{"compound": "monoclinic CaSeO₄·2H₂O", "space_group": "C2/c", "method": "r2SCAN+rVV10", "centre-to-centre layer separation in the crystal [Å]": 7.69, "distance of closest approach between atoms of different layers [Å]": 1.79}
{"compound": "tetragonal ordered Mg₀.₅Hg₀.₂₅Cd₀.₂₅S", "space_group": "I4̄2m", "system": "fluorine-on-sulfur substitution (FS), at the allowed chemical potentials that minimize its formation energy", "method": "r2SCAN with HSE06 band edges", "remark": "further charges may be stable", "ΔEf(q = +1) with the Fermi energy at the VBM [eV]": -0.24, "ΔEf(q = -1) with the Fermi energy at the VBM [eV]": 3.59}
{"compound": "Rh₀.₂₅₄Ni₀.₇₄₆", "space_group": "Fm3̄m", "system": "substitutionally disordered alloy", "method": "DFT-r2SCAN", "average volume per atom [Å³/atom]": 11.5}
{"compound": "orthorhombic Zn₂CoLa", "space_group": "Cmcm", "system": "(010) face, outermost layer La, subsurface 2 Zn", "method": "DFT-r2SCAN", "out-of-plane displacement of outer lanthanum atoms (positive away from the slab centre) [Å]": -0.18}
{"compound": "monoclinic Gd₂Ge₂O₇", "space_group": "C2/m", "system": "(010) face, outermost layer Gd, subsurface 2 O", "method": "DFT-r2SCAN", "out-of-plane displacement of outer gadolinium atoms (positive away from the slab centre) [Å]": -0.25}
{"compound": "delafossite FeAgO₂", "space_group": "R3̄m", "system": "(112̄0) face, outermost layer FeAgO2, subsurface FeAgO2, from the bulk band edges", "method": "DFT-HSE06", "E_vac − E_VBM [eV]": 5.82}
{"compound": "trigonal Al₂YGe₂", "space_group": "P3̄m1", "system": "neutral yttrium monovacancy (VY), Y-rich growth conditions", "method": "DFT-r2SCAN", "formation energy [eV]": 2.11}
{"compound": "stannite SnCdCu₂S₄", "system": "(001) face, outermost layer a half layer of Cu, subsurface 2 S, from the bulk band edges", "method": "DFT-HSE06", "electron affinity (EA) [eV]": 4.45}
{"compound": "SrIn2O4", "space_group": "Pnma", "system": "Sn on In's site, site 4c at 0.08 0.25 0.89, in the growth that favours it most", "method": "r2SCAN with HSE06 band edges", "remark": "further charges may be stable", "defect formation energy E^f for a mid-gap Fermi level [eV]": -1.23}
{"compound": "β-Ga₂O₃", "system": "defect pair of a carbon-on-oxygen substitution and a native gallium interstitial (C_O–Gaᵢ)", "method": "DFT-r2SCAN", "remark": "C_O–Ga_i(+7) may not be converged", "pair binding energy ((C_O–Gaᵢ)••••••• formed from C_O•••• + Gaᵢ•••, isolated defects minus complex) [eV]": -2.39}
{"compound": "apatite-type La₃Ba₂Si₃O₁₂F", "method": "DFT-r2SCAN", "energy above hull (E_hull) [meV/atom]": 0.0, "cohesive energy Ec [eV/atom]": 6.63, "density ρ [g/cm^3]": 5.18}
{"compound": "wurtzite GaN", "system": "defect pair of a boron-on-gallium substitution and interstitial beryllium (B_Ga–Beᵢ)", "method": "DFT-HSE06", "pair binding energy (Fermi energy at the valence band edge, isolated defects minus complex) [eV]": 0.96, "pair binding energy (Fermi energy at mid-gap, isolated defects minus complex) [eV]": 1.00, "pair binding energy (Fermi energy at the conduction band edge, isolated defects minus complex) [eV]": 1.65, "pair binding energy (neutral defects, isolated defects minus complex) [eV]": 1.65}
{"compound": "trigonal ordered W₀.₅Mo₀.₅Se₂", "space_group": "P3̄m1", "system": "(0001) face, outermost layer Se, subsurface W, Se, Se and Mo", "method": "r2SCAN+rVV10", "out-of-plane displacement of outer selenium atoms (positive away from the slab centre) [Å]": 0.00}
{"compound": "Rh₀.₂₅Cd₀.₇₅Se", "space_group": "P6₃mc", "system": "substitutionally disordered alloy", "method": "r2SCAN+rVV10", "remark": "The cell didn't keep the structure that is given, since its atoms lie 0.40 Å (rms) from their sites, so its values are those of a distorted form; One of its two starts of the spins gave no result, and may have been far lower, so its energies are only upper limits", "average volume per atom [Å³/atom]": 25.7}
{"compound": "double perovskite CaBa₂TeO₆", "system": "(110) face, outermost layer 2 O, subsurface Ba₂CaTeO₂", "method": "DFT-r2SCAN", "surface energy per unit area [J/m^2]": 1.26}
{"compound": "cubic C", "space_group": "Fd3̄m", "system": "defect pair of substitutional magnesium and interstitial hydrogen (Mg_C–Hᵢ)", "method": "DFT-HSE06", "total magnetisation (charge state +1) [μ_B]": 2, "total magnetisation (charge state 0) [μ_B]": 1, "total magnetisation (charge state -1) [μ_B]": 0}
{"compound": "monoclinic Zn₂MgSe₃", "space_group": "Cc", "system": "(010) face, outermost layer Zn₂Se₂, subsurface MgZnSe₂, from the bulk band edges", "method": "DFT-r2SCAN", "E_vac − E_VBM [eV]": 6.25}
{"compound": "orthorhombic Au₃Hf", "space_group": "Pmmn", "system": "(001) face, outermost layer 2 Au, subsurface HfAu", "method": "DFT-r2SCAN", "surface energy per unit area [J/m^2]": 1.39}
{"compound": "cubic In₂CdS₄", "space_group": "Fd3̄m", "system": "(110) face, outermost layer a half layer of S, subsurface a half layer of In, a half layer of S and CdInS₂", "method": "DFT-r2SCAN", "surface energy per unit area [J/m^2]": 0.65}
{"compound": "monoclinic TiAl₄O₈", "space_group": "C2/m", "system": "fluorine-on-oxygen substitution (FO), 4i site at (0.17, 0, 0.23)", "method": "r2SCAN with HSE06 band edges", "remark": "further charges may be stable; Its formation energy is below zero at every Fermi level, so either the crystal takes up this defect in bulk, or a competing phase that would limit it isn't listed", "trap level Et − Ev (+/0) [eV]": 3.26, "trap depth Ec − Et (+/0) [eV]": 0.92}
{"compound": "W5Si3", "space_group": "I4/mcm", "system": "dilute In solute", "method": "DFT-r2SCAN", "remark": "it replaces Si", "ΔH_soln (at solute saturation) [eV]": 2.24, "volume change [Å³ per solute atom]": 8.3}
{"compound": "monoclinic C₆H₁₂CaMnO₁₂", "space_group": "C2/c", "method": "r2SCAN+U+rVV10", "depth of the monolayer conduction band minimum below the vacuum level [eV]": 1.75, "net magnetisation M of the isolated layer [μB per formula unit]": 5, "monolayer thickness between outermost atomic centers [Å]": 6.65, "centre-to-centre layer separation in the crystal [Å]": 5.75, "distance of closest approach between atoms of different layers [Å]": 1.82}
{"compound": "tetragonal Ca₄GeP₄", "space_group": "P4₂/nmc", "system": "phosphorus antisite on the germanium site (PGe), at the allowed chemical potentials that minimize its formation energy", "method": "r2SCAN with HSE06 band edges", "remark": "further charges may be stable", "defect formation energy E^f for a mid-gap Fermi level [eV]": 0.76}
{"compound": "Zr3Te2", "space_group": "I4/mmm", "method": "r2SCAN+rVV10", "N(EF) with SOC [per eV per atom]": 0.37}